First-principles data

the reaction MoO2Br2* → MoO2Br* + Br* on Si-terminated Mo3Si(110) precovered with 11.8 O per nm², 1.35 nm² cell by harmonic transition-state theory on optB88-vdW//rev-vdW-DF2 (remark: the same calculation in rev-vdW-DF2 missed its lab check on clean surfaces' barriers; the layer has a lower arrangement that the search missed; the saddle has no imaginary mode on a rigid slab; the surface itself rearranges; the layer rearranges into a higher form than its reference, and a lower one may exist; any barrier to entering the layer is left out) → log₁₀ of the reaction probability per gas-surface collision at 300 °C, without blocking by the layer 0.0
Si₂Cl₆* dissociation to SiCl₂SiCl₃* and Cl* on the Co/Si-terminated CoSi(100) surface at a preadsorbed PF₃ coverage of 3.4 nm⁻², A = 1.17 nm² by harmonic transition-state theory on RPBE//rev-vdW-DF2 (remark: may be too fast, as any rise to the separated fragments isn't counted) → log₁₀ of the reaction probability per gas-surface collision at 300 °C, without blocking by the layer -17.3
the reaction RuCl2(CO)3* → RuCl2(CO)2* + CO* on Al-terminated RuAl(100) precovered with 14.9 Al per nm², 1.07 nm² cell by harmonic transition-state theory on optB88-vdW//rev-vdW-DF2 (remark: the same calculation in rev-vdW-DF2 missed its lab check on clean surfaces' barriers; the layer is metastable; only an estimate, as no saddle converged; may be too fast, as any rise to the separated fragments isn't counted; further bonds break past the saddle) → log10 of the reactive uptake coefficient per gas-surface collision at T = 300 °C 0.0
reaction Al(CH3CH(CH2)CH3)3* → Al(CH3CH(CH2)CH3)2* + CH3CH(CH2)CH3* on Al/Ni-terminated NiAl(110) precovered with 1.8 CH3CH(CH2)CH3 per nm², A = 1.64 nm² by harmonic transition-state theory on optB88-vdW//rev-vdW-DF2 (remark: the same calculation in rev-vdW-DF2 missed its lab check on clean surfaces' barriers; may be too fast, as any rise to the separated fragments isn't counted) → log₁₀ of the reaction probability per gas-surface collision at 300 °C, without blocking by the layer 0.0